* monoclinic La2Si2O7(100)/orthorhombic CaBr2(100) junction: r²SCAN+rVV10 with HSE06 band edges hole barrier from the film into the substrate -0.529 eV, electron barrier from the substrate into the film 0.534 eV
* Fd-3m Si(111) on P3121 AlAsO4(0001): r²SCAN+rVV10 with HSE06 band edges hole barrier from the film into the substrate 3.57 eV, electron barrier from the substrate into the film -1.55 eV
* B1 ErAs(100)/cubic CdSe(100) interface: r²SCAN+rVV10 (remark: this method failed a lab check: work of separation) ideal work of separation (W_sep) 0.626 J m⁻²
* Fm-3m Cu(111) on P4/nmm BaZrN2(001), fit 2: r²SCAN+rVV10 minimum interfacial distance 3.19 Å, interface dipole Δ 2.62 eV
* α-Zn2SiO4(11-20)/rhombohedral Cs2O(0001) junction: r²SCAN+rVV10 with HSE06 band edges hole barrier from the film into the substrate -3.82 eV, electron barrier from the substrate into the film -1.24 eV
* B3 AlSb(100)/post-perovskite CaPtO3(011) interface: r²SCAN+rVV10 ideal work of separation (W_sep) 2.27 J m⁻², minimum interfacial distance 1.78 Å, interface dipole Δ -0.454 eV
* cubic CuCl(110)/cubic InP(110) junction: r²SCAN+rVV10 with HSE06 band edges hole barrier from the film into the substrate 0.352 eV, electron barrier from the substrate into the film 1.33 eV
* cubic MgPd(111)/hexagonal VB2(10-11) interface: r²SCAN+rVV10 ideal work of separation (W_sep) 2.66 J m⁻², minimum interfacial distance 2.12 Å, contact potential across the interface -0.330 eV
* HfSi on Ge(111): r2SCAN interfacial energy σ 0.727 J m⁻²
* cubic GaSb(100)/cubic CaSe(100) interface, coincidence cell 2: r²SCAN+rVV10 ideal work of separation (W_sep) 0.670 J m⁻², minimum interfacial distance 2.69 Å, interface dipole Δ 1.15 eV
* tetragonal Pd4S(001)/cubic RbHgF3(100) interface: r²SCAN+rVV10 minimum interfacial distance 2.09 Å, interface dipole Δ 0.112 eV
* Fd-3m Lu2Sn2O7(110) on I-42d CuGaS2(110): r²SCAN+rVV10 ideal work of separation (W_sep) 0.973 J m⁻², minimum interfacial distance 1.81 Å, interface dipole Δ -1.15 eV
* tetragonal TeO2(100)/cubic MgSe(100) junction: r²SCAN+rVV10 with HSE06 band edges hole barrier from the film into the substrate -1.90 eV, electron barrier from the substrate into the film -0.314 eV
* NaCl-type NdN(100) covered by face-centered cubic Al(100): r²SCAN+rVV10 with HSE06 band edges (remark: this method failed a lab check: a barrier's change between two metals on one substrate; 4f levels left out) φ_Bn -0.204 eV, φ_Bp 0.700 eV
* Zr3Cu–a-Al2O3 interface: r2SCAN (remark: a learned potential made the glass) separated-electrode WF 3.43 eV, W_sep (unrelaxed) 3.65 J m⁻²
* Amm2 SrNb6O16(010) on C2/m As2Te3(001): r²SCAN+rVV10 with HSE06 band edges hole barrier from the film into the substrate -2.90 eV, electron barrier from the substrate into the film -0.422 eV